Computed values

Crystal; Symmetry; System; Method; Remark; Result
[MoO2Cl2(OH)(H2O)]⁻ in aqueous solution; -; S = 0 state in an octahedral environment; ωB97M-V/SMD//B3LYP-D4 with 12 explicit outer waters; -; total IAO charge of the explicit outer hydration shell -0.05 e
Pt; Fm-3m; brittle cleavage on a (111) plane containing an interstitial hydrogen layer, 3.72 H atoms/nm² (1 per 4 primitive surface cells), charge-neutral supercell, cleaved between atomic layers 2.27 Å apart; r2SCAN; a lower, probably false magnetic state was set aside; "traction at a rigid opening displacement of 0.25 Å 19.9 GPa; traction at a rigid opening displacement of 0.45 Å 22.5 GPa; traction at a rigid opening displacement of 0.65 Å 20.4 GPa; traction at a rigid opening displacement of 0.9 Å 16.1 GPa; traction at a rigid opening displacement of 1.4 Å 8.41 GPa; traction at a rigid opening displacement of 2.2 Å 2.70 GPa"
AsH2Br⁻(g) → AsH2⁻(g) + Br(g); -; -; ωB97M-V//ωB97X-D3(BJ); not checked against measurements; 0 K dissociation energy 2.42 eV
W_3 cluster adsorbed on Ir(111); -; most favorable adsorption geometry found, cluster unreacted with the surface; PBEsol; the same calculation in r2SCAN+rVV10 missed its lab check; "energy gain per atom on clustering of isolated adatoms (positive if clustering is favourable) 0.30 eV; ΔE for detaching one adatom to infinite separation on the surface 1.16 eV; formation energy per metal atom (reference: bulk metal) 1.43 eV; binding energy per atom relative to free atoms (positive = bound) 7.71 eV"
gaseous GeCl4(PMe3); -; name: tetrachloro(trimethylphosphine)germanium; binary-encounter-Bethe (BEB) theory on Hartree-Fock orbitals with an ωB97M-V threshold; not checked against measurements; "total electron-impact ionization cross section at 70 eV 26.6 Å²; total electron-impact ionization cross section at 100 eV 25.6 Å²; total electron-impact ionization cross section at 200 eV 19.8 Å²; total electron-impact ionization cross section at 500 eV 11.4 Å²; total electron-impact ionization cross section at 1000 eV 6.82 Å²"
antipolar Pbca-Hf0.5Zr0.5O2 with 6.25% of the host cations replaced by yttrium and 1.56% of the oxygen sites left vacant to compensate; -; unstressed, disorder represented by a single Hf15Zr15Y2O63 quasirandom cell; LDA; not checked against measurements; relative energy with respect to the ferroelectric Pca2_1 phase -11.8 meV per formula unit
isolated neutral Sc–Sr atom pair; -; lowest electronic state found, head-on collision, vs. center-of-mass energy; scalar-relativistic ωB97M-V; not checked against measurements; "turning-point distance for a collision energy of 1 eV 2.641 angstrom; turning-point distance for a collision energy of 3 eV 2.154 angstrom; turning-point distance for a collision energy of 10 eV 1.721 angstrom; turning-point distance for a collision energy of 30 eV 1.403 angstrom; turning-point distance for a collision energy of 100 eV 1.079 angstrom; turning-point distance for a collision energy of 300 eV 0.817 angstrom"
bare Ru(0001); -; "dicarbonyl(cyclopentadienyl)cobalt adsorbed on a full inhibitor layer of butanethiol (bound by BuSH → C4H9S* + ½ H2; 5.7 per nm²), less one molecule per cell,, 1.57 nm² cell"; rev-vdW-DF2//r2SCAN+rVV10; "not checked against measurements; it binds more strongly between the inhibitors"; adsorption energy of the intact molecule, negative when bound -0.41 eV
wurtzite GaN; P63mc; Sn on Ga's site next to interstitial H, charge 0, Cs symmetry, local vibrational mode: the 3rd highest of 3; PBEsol at r2SCAN's lattice; -; harmonic frequency calculated in the 72-atom host supercell with one k-point 1131 cm-1
CoSi2; Fm-3m; randomly located oxygen interstitial defects (O_i), concentration of 12.1 per 100 host sites; PBEsol; -; "typical O–O NN distance 2.81 angstrom; typical interatomic distance from oxygen to the closest cobalt atom 1.95 angstrom; typical interatomic distance from oxygen to the closest silicon atom 1.70 angstrom; typical Co–Co NN distance 3.65 angstrom; typical interatomic distance from cobalt to the closest silicon atom 2.22 angstrom; typical Si–Si NN distance 2.54 angstrom"
the reaction Al(N(CH3)2)2(Me-amd)* → Al(N(CH3)2)2* + Me-amd* on Al/Ni-terminated NiAl(110); -; Me-amd: N,N'-dimethylacetamidinate; optB88-vdW//rev-vdW-DF2; "the same calculation in rev-vdW-DF2 missed its lab check; the saddle is mainly another motion than the bond's breaking"; "forward barrier E_a,fwd, referenced to the adsorbed reactant 0.61 eV; saddle-point energy with respect to the gaseous reactant -1.83 eV"
reaction vtms* → Si(CH3)3* + CH2CH* on Cu(111); -; vtms: vinyltrimethylsilane, SiC5H12; rev-vdW-DF2; not checked against measurements; Δ_rE for separately adsorbed species 0.44 eV
amorphous indium gallium zinc oxide with an atomic ratio of In:Ga:Zn = 1:1:4; -; "O atom (bonded to 1 In and 3 Zn; 2.99 Å from the defect) at an O vacancy holding one H (charge -1; as H on metal; the missing O was bonded to 1 In, 1 Ga and 1 Zn; nearest metals Ga at 2.0 Å, In at 2.1 Å, Zn at 2.4 Å, In at 3.2 Å and Zn at 3.5 Å)"; r2SCAN; "not checked against measurements; a learned potential made the glass; it may ionize in a larger cell; metals trap two of the electrons, and in HSE06 such forms are almost never as stable as charge +1; without the cell's charged background, about 0.2 eV higher per unit of positive charge; with the core hole its sign may differ"; "O 1s BE shift (initial state only) vs. mean O BE of the defect-free film -0.17 eV; defect-induced initial-state shift in the O 1s binding energy of the same atom -0.02 eV"
a-InGaZnO4; -; "Zn atom (neighbours O at 1.91, 1.92, 1.96 and 2.14 Å; nearest metal In at 3.03 Å), undefected host, quenched structure no. 1"; HSE06 ΔSCF on r2SCAN geometries; "not checked against measurements; a learned potential made the glass"; Zn 2p chemical shift in binding energy, referenced to the average of all Zn sites in the defect-free film 0.46 eV
gas-phase reaction [Ag(iPr-amd)]2 → 2 Ag(iPr-amd); -; iPr-amd: N,N'-diisopropylacetamidinato; a collision-limit estimate on r2SCAN-D4//PBE0-D3(BJ); not checked against measurements; "common logarithm of an upper bound on the high-pressure-limit rate constant in s⁻¹ at 200 °C -14.9; common logarithm of an upper bound on the high-pressure-limit rate constant in s⁻¹ at 300 °C -8.5; common logarithm of an upper bound on the high-pressure-limit rate constant in s⁻¹ at 400 °C -4.0"
amorphous indium gallium zinc oxide with an atomic ratio of In:Ga:Zn = 1:1:2; -; "Zn atom (bonded to 5 O; 3.31 Å from the defect) at an O vacancy (charge 0; the missing O was bonded to 2 Ga and 1 Zn; nearest metals Ga at 1.5 Å, Ga at 1.8 Å, Ga at 3.2 Å, Zn at 3.3 Å and Zn at 3.4 Å)"; LAK on r2SCAN geometries; "such values missed their lab check; a learned potential made the glass; includes a lasting rearrangement of the glass"; C_Q(⁶⁷Zn) -23.9 MHz